{"compound": "tetragonal HfZr2Al", "space_group": "P4/mmm, tetragonal", "method": "DFT (r2SCAN)", "wavelength at the reflectance minimum [nm]": 630, "R at the reflectance dip [%]": 55}
{"compound": "monoclinic RbKAgP", "space_group": "P21/m, monoclinic", "method": "r2SCAN+rVV10", "Ag–P nearest-neighbor distance [Å]": 2.44, "K–P nearest-neighbor distance [Å]": 3.33, "Rb–K nearest-neighbor distance [Å]": 3.40}
{"compound": "tetragonal BaMnPF", "space_group": "P4/nmm, tetragonal", "method": "DFT (r2SCAN)", "zz component of the Ba electric-field-gradient tensor in its principal axis system [×10²¹ V/m²]": -3.01, "electric field gradient asymmetry η at the barium nucleus": 0.00, "unsigned quadrupole coupling constant (QCC) of Ba [MHz]": 17.2, "max. NQR freq. (Ba) [MHz]": 8.58, "zz component of the Mn electric-field-gradient tensor in its principal axis system [×10²¹ V/m²]": 2.93, "electric field gradient asymmetry η at the manganese nucleus": 0.00}
{"compound": "orthorhombic Sc3Ga2Al", "space_group": "Cmmm, orthorhombic", "method": "DFT (r2SCAN)", "volume per atom [Å³/atom]": 19}